rubidium tin trichloride (space group Amm2) was studied in DFT-PBEsol (remark: without LO-TO splitting), where its maximum zone-center phonon frequency (no LO-TO splitting) equals 89 cm-1. Within PET-OMAD-S (machine-learned potential), TiAgCuAl (space group P4mm) (remark: without LO-TO splitting) is found to have a maximum zone-center phonon frequency (no LO-TO splitting) of 322 cm-1.